a-SiO$_2$ (4.1 OH/nm²), tricarbonyl(trimethylenemethane)ruthenium adsorbed on a full inhibitor layer of benzotriazole (bound by benzotriazole + OH* → C6H4N3* + H2O; 2.1 per nm²), less one molecule per cell,, 1.45 nm² periodic slab model
functional: transition-state theory on ωB97M-V//r²SCAN+rVV10
remark: not checked against measurements; one patch of a glass that a learned potential made; the reference layer relaxed to a lower form; the slab has a lower form; with estimated vibrations
molecular desorption activation energy from the local Arrhenius slope at 250 °C: 0.68 eV
base-10 logarithm of the rate constant for desorption of the intact molecule in s⁻¹ at 150 °C: 9.4
base-10 logarithm of the rate constant for desorption of the intact molecule in s⁻¹ at 250 °C: 11.0
base-10 logarithm of the rate constant for desorption of the intact molecule in s⁻¹ at 350 °C: 12.0

wurtzite CoO(0001) with 5.7 bridging OH per nm² (a model of cobalt's native oxide), reaction Mo(CO)6 → Mo(CO)5* + CO, 1.40 nm² cell
functional: rev-vdW-DF2//r²SCAN+rVV10
remark: not checked against measurements; this method nearly closes the oxide's gap
reaction energy with the products still adsorbed, referenced to the separated reactants: -0.08 eV
reaction energy from the separated reactants to the separated products: 0.47 eV
ΔE$_{des}$ (gaseous product): 0.55 eV

[Ru(C$_6$H$_5$O$_2$)(H$_2$O)$_4$]²⁺(aq) ⇌ [Ru(C$_6$H$_4$O$_2$)(H$_2$O)$_4$]⁺(aq) + H⁺(aq), ligand, in any protonation state: catecholate
functional: PBE0-D3(BJ)/SMD//B3LYP-D4 with 12 explicit outer waters
remark: the same calculation in ωB97M-V/SMD missed its lab check; the method's mean absolute error on like measurements is 2.2 log units
acidity constant pK_a at 25 °C: 0.7

amorphous In-Zn oxide (In:Zn = 1:5), O atom (bonded to 1 In and 3 Zn; 3.88 Å from the defect) at interstitial H (charge +1; as a hydroxyl; nearest metals Zn at 2.4 Å, Zn at 2.4 Å, Zn at 2.6 Å, Zn at 2.7 Å and Zn at 2.7 Å)
functional: r2SCAN
remark: such values missed their lab check; a learned potential made the glass
¹⁷O NMR quadrupolar coupling parameter C_Q: -2.94 MHz
quadrupolar asymmetry: 0.29

AlMe3 adsorbed on 4H-SiC(0001), with one OH on each top Si atom, intact molecule, surface coverage 1.02 nm^-2
functional: ωB97M-V//r²SCAN+rVV10
remark: not checked against measurements; an idealized termination; counts from the monomer, though the vapour can be largely dimers
electronic adsorption energy ΔE$_{ads}$, exothermic negative: -0.82 eV

amorphous In-Y oxide (In:Y = 5:1)
functional: TASK
remark: a learned potential made the glass; not checked against measurements; this method's gaps are too narrow, to judge by measurements on In-Ga-Zn oxides; larger cells give narrower gaps
calculated band gap including tail states: 2.43 eV

gaseous ZnCl2(OH2), name: aquadichlorozinc
functional: ωB97X-D3(BJ)
Hirshfeld charge of the zinc atom: 0.48 e
net charge on each Cl atom from Hirshfeld population analysis: -0.34 e
Hirshfeld charge on the aqua ligand: 0.19 e

amorphous InGaZnO4 (cooled at 270 K/ps), Zn atom (bonded to 4 O; 3.91 Å from the defect) at an O vacancy holding two H (charge 0; as two H on metals; the missing O was bonded to 2 In, 1 Ga and 1 Zn; nearest metals Ga at 1.8 Å, In at 2.2 Å, In at 2.3 Å, Zn at 2.3 Å and In at 3.6 Å)
functional: r2SCAN
remark: not checked against measurements; a learned potential made the glass; with the core hole its sign may differ
Zn 1s BE shift (initial state only) vs. mean Zn BE of the defect-free film: 0.09 eV
defect-induced initial-state shift in the Zn 1s binding energy of the same atom: 0.31 eV

LaScO$_3$ crystallized in a perovskite lattice, film orientation (110), biaxial strain -2%, space group Pnma (No. 62), pseudocubic frame with a ≤ b, single domain, temperature 0 K, constant strain
functional: LDA
remark: not checked against measurements
ΔD/(ε$_0$ ΔE) normal to the film between E = ±1 MV/cm: 27.2
out-of-plane ΔP at 1 MV/cm: 2.32 μC cm⁻²
dielectric energy storage density under a field of 1 MV/cm perpendicular to the film: 1.17 J/cm³

gaseous Ga(OAc)⁻, doublet, anion of: (acetato)gallium
functional: ωB97X-D3(BJ)
remark: more diffuse functions might bind the anion more; the ion is at best metastable
ZPE: 1.364 eV
min. harmonic vib. freq.: 28 1/cm
highest harmonic frequency: 3162 1/cm

AlN cluster model Al(OH)$_2$(H$_2$O)-NHAl(OH)$_2$(H$_2$O) in the intermediate state of its Al–N bond-breaking reaction with H$_2$PO$_4$⁻ in water, 3 further explicit waters, etchant at 1 mol/L, a path on which the metal first binds the new group; at this point: with the bond whole and a new group other than water on the metal
functional: B3LYP-D4/C-PCM
distance between the central Al and the leaving N: 1.939 Å

solid Rh2(cod)2Cl2, molecular solid, space group: P21/c, formula units per primitive cell: 4
functional: rev-vdW-DF2
mass per unit volume: 2.030 g/cm^3
lattice constant along the unique axis: 25.164 Å

Si(100)-(2×1):Cl with Cl–Si–Si–Cl dimers, C atom (in C6H10; bonded to 3 H and C; one of 2 alike) of reacted 3-hexyne (turned into C6H10Cl (with Cl from the slab, on Si)), surface concentration Γ = 0.85 nm⁻²
functional: r²SCAN+rVV10
remark: other products may be lower
interatomic distance between bonded C and H atoms: 1.09 Å
d_C-C: 1.53 Å
z − z(top heavy atom of the adsorbate-free surface): 2.0 Å

two-atom system of uncharged Ti and Re in free space, zero of energy at infinitely separated atoms, lowest electronic state obtained
functional: scalar-relativistic MP2
remark: not checked against measurements
interatomic potential at 0.9 Å: 210.5 eV

a single Cl adatom on Ta(110)
functional: RPBE
remark: not checked against measurements
adsorption energy relative to the free atom (negative = bound): -4.305 eV

amorphous Al$_2$O$_3$ with 7.2 F per nm², with adsorbed BF$_3$, intact molecule, surface coverage 0.90 nm^-2
functional: r²SCAN+rVV10
remark: not checked against measurements; one small patch, and a learned potential made the glass; the surface is metastable, as it has a lower form; a bond of the surface opens
electronic adsorption energy ΔE$_{ads}$, exothermic negative: -1.46 eV